With MACE-MPA-0 (machine-learned potential), we obtain for Ba2Pt2In in C2/c a lowest optical phonon frequency at Γ (imaginary shown as negative) of 46.66 cm^-1.
With EAM (force field), we obtain for CoW in P6<sub>3</sub>/mmc an atomic volume of 14 Å^3/atom.
With PET-OMat-S (machine-learned potential), we obtain for Ag<sub>2</sub>HfS<sub>8</sub>Sc<sub>2</sub>Zr in C2/m a formation energy of -1.4 eV atom⁻¹.
Calculations on a Ga dopant on a Si site in HfRu<sub>2</sub>Si<sub>2</sub> in I4/mmm (on 1 of 10 sublattice sites) with r2SCAN+SOC yield an electronic DOS in a window of about ±0.4 eV centered on the Fermi energy of 0.372 states/eV per atom.
Calculations on NiPd<sub>2</sub>Sc<sub>4</sub>Zn in R-3m with r²SCAN yield a unit cell dimension a of 4.629 Å, a lattice constant c of 22.63 Å, a D<sub>calc</sub> of 6.131 g/cm3, a mean nearest-neighbour distance of 2.779 Å and a minimum nearest-neighbour distance of 2.730 Å.
With HSE, we obtain for the (11-20) surface of LiCrSe2 in R-3m (11.0 Å film) an EA of 4.7 eV.
With HSE12s, we obtain for the AlNi<sub>2</sub>Ti<sub>2</sub>(1 0 0) surface in P4/mbm (13.4 Å thick film) an E<sub>vac</sub> − E<sub>F</sub> of 3.9 eV.
With r²SCAN, we obtain for an In dopant on a Sn site in Mg<sub>7</sub>Sn in I4/mmm (on 1 of 9 sublattice sites) an electronic DOS in a window of about ±0.4 eV centered on the Fermi energy of 0.367 states/eV per atom.
Calculations on the (001) surface of Rb2Te5 in C2/m (10.2 Å film) with GW (G₀W₀@r2SCAN) yield a theoretical E<sub>gap</sub> of 1.9 eV.
Calculations on Au substituting for Ti in BaTiO3 in Amm2 (1 in 6) with DD-RSH-CAM (remark: doubtful) yield a theoretical largest gap near E<sub>F</sub> of 2.496 eV. Measurements on BaTiO3 (perovskite) find a band gap of 3.2 eV (approximate, undoped).
With r2SCAN+SOC, we obtain for Se substituting for S in rock-salt ScS in Fm-3m (1 in 16) an electronic DOS in a window of about ±0.4 eV centered on the Fermi energy of 0.541 states/eV per atom.
Calculations on CoRh<sub>4</sub> in I4/m with PBEsol+SOC yield a net magnetization of 0.4 μ_B/atom.
With PBEsol+SOC, we obtain for a Co dopant on a Cu site in CZTSe in I-42m (on 1 of 8 sublattice sites) (remark: doubtful: the moment doesn't fit the electron count, so bands are partly filled on this k-mesh) a net spin magnetisation per cell of 2.369 Bohr magnetons, a maximum local spin moment of 1.925 Bohr magnetons and a maximum magnitude of the site-projected orbital moment of 0.216 Bohr magnetons.
With DFT-LDA, we obtain for a 2D form of titanium monofluoride in R-3m (N = 2 layers) an E<sub>vac</sub> − E<sub>F</sub> of 4.8 eV.
With GW (G₀W₀@r2SCAN), we obtain for Ba3CaSe4 in Cmmm a theoretical largest gap near E<sub>F</sub> of 2.997 eV and a theoretical HOMO-LUMO energy gap ΔE<sub>HL</sub> of 2.997 eV.
Calculations on the (10-10) surface of LaCuIn in P-62m (19.3 Å film) with r²SCAN yield an electronic DOS in a window of about ±0.2 eV centered on the Fermi energy of 0.696 states/eV per atom.